Computed values

Formula & Case & Method & Remark & Result \\
\hline
reaction Ni(iPr-amd)2* → Ni(CH3CH(CH3)NC(CH3)NC(CH3)CH3)(iPr-amd)* + H* on Al/Ni-terminated NiAl(110) precovered with 8.5 H per nm² & 1.64 nm² cell, iPr-amd: N,N'-diisopropylacetamidinate & harmonic transition-state theory on r2SCAN+rVV10//rev-vdW-DF2 & the same calculation in rev-vdW-DF2 missed its lab check on clean surfaces' barriers; the barrier may be far too high, as the path may not begin at the reactant's lowest pose; the surface itself rearranges; may be too fast, as any rise to the separated fragments isn't counted & log10 k$_{fwd}$ (s⁻¹) at 200 °C 4.2; log10 k$_{fwd}$ (s⁻¹) at 300 °C 5.9; log10 k$_{fwd}$ (s⁻¹) at 400 °C 7.0 \\
step CH$_3$OH* + I* → CH$_3$O* + HI* on Mo(321) with a preadsorbed I coverage of 5.4 nm⁻² & lateral cell area: 1.11 nm² & harmonic transition-state theory on r2SCAN+rVV10//rev-vdW-DF2 & the same calculation in rev-vdW-DF2 missed its lab check on clean surfaces' barriers & log10 of the forward rate constant in s⁻¹ at 200 °C, per site at unit coverages 7.9; log10 of the forward rate constant in s⁻¹ at 300 °C, per site at unit coverages 8.8; log10 of the forward rate constant in s⁻¹ at 400 °C, per site at unit coverages 9.4; log10 of the backward rate constant in site⁻¹ s⁻¹ at 300 °C and unit coverages 9.5 \\
CH$_3$NC(CH$_3$)NCH$_2$* → CH$_3$NC(CH$_3$)NCH* + H* on Co/Si-terminated CoSi$_2$(110) & - & harmonic transition-state theory on r2SCAN+rVV10//rev-vdW-DF2 & the same calculation in rev-vdW-DF2 missed its lab check on barriers & log10 k$_{fwd}$ (s⁻¹) at 200 °C 5.4; log10 k$_{fwd}$ (s⁻¹) at 300 °C 6.8; log10 k$_{fwd}$ (s⁻¹) at 400 °C 7.7; log10 of the backward rate constant in site⁻¹ s⁻¹ at 300 °C and unit coverages 10.2; log10 of the fraction of gas-phase collisions with the surface that lead to reaction at 300 °C 0.0 \\
reaction Ti(CH3)2(Cp)* → Ti(CH3)2* + (Cp)* on Si/Ti-terminated C54-TiSi2(131) (axes a < b < c) & - & harmonic transition-state theory on rev-vdW-DF2 & this method missed its lab check on barriers; a much lower path may exist; DFT didn't follow the whole path & log10 k$_{fwd}$ (s⁻¹) at 200 °C 0.2; log10 k$_{fwd}$ (s⁻¹) at 300 °C 2.5; log10 k$_{fwd}$ (s⁻¹) at 400 °C 4.2; log10 of the backward rate constant in site⁻¹ s⁻¹ at 300 °C and unit coverages -3.0 \\